Computed values

Calculations on monoclinic Sn3S4Se2 [C2/m, #12] with PBEsol+D3(BJ) (remark: doubtful: it includes the strain energy of another functional's geometry) yield an energy of formation of -0.51 eV/atom.
With DFT-PBEsol, we obtain for tetragonal Au2Cu3 intermetallic [I4/mmm, #139] an energy of formation of -0.04 eV/atom.
Calculations on hexagonal Li3Ba3SbBi2 [P-62m, #189] with vdW-DF-cx yield an energy of formation of -0.88 eV/atom.
Calculations on LaWB4 [Cmmm] with DFT-HSE06 (remark: doubtful: it includes the strain energy of another functional's geometry) yield an energy of formation of -0.50 eV/atom.